Computed values

| Formula | Symmetry | System | Functional | Result |
|---|---|---|---|---|
| Lu2WO6 | P2/c | - | AMSET without the carriers' screening of phonons (r2SCAN's bands fitted to HSE06's, with spin-orbit coupling) | AMSET electron drift mobility at T = 900 K 0.0 cm² V⁻¹ s⁻¹; maximum n-type power factor at 900 K (AMSET) 0.7 μW/(cm K²); thermoelectric power from AMSET for 10¹⁹ electrons/cm³ at 900 K -589 uV/K; maximum n-type thermoelectric figure of merit at 900 K for an assumed κL 0.06; electron drift mobility along the second-best axis at T = 900 K from AMSET 0.0 cm² V⁻¹ s⁻¹; polar optical phonon scattering rate of electrons in the pure crystal at 900 K 1015.3 per ps |
| Cs2In7Sb | P-4m2 | (100) surface | DFT-r2SCAN | E_surf 0.36 J m⁻² |